Calculated properties

With r²SCAN, we obtain for CaPt5 (space group P6/mmm) a net magnetic moment μ of 0.00 μ_B/atom.
With r²SCAN, we obtain for tetragonal In1 Zn2 Zr1 (space group No. 123) a λ$_{ep}$⟨(ħω)²⟩ in r²SCAN, including any correction for spin–orbit coupling of 68 meV² and an α²F-weighted log-average phonon energy from r2SCAN, including any correction for SOC of 13.9 meV.
Calculations on Ba8Bi10O27 (space group R-3) with r²SCAN yield a formation energy of -1.84 eV/atom.
Calculations on Ti3Al (space group P63/mmc) with Meep, on r2SCAN yield a WGP ER (λ = 193 nm) of 20.0 dB and a wire-grid transmittance T at λ = 193 nm of 28 %.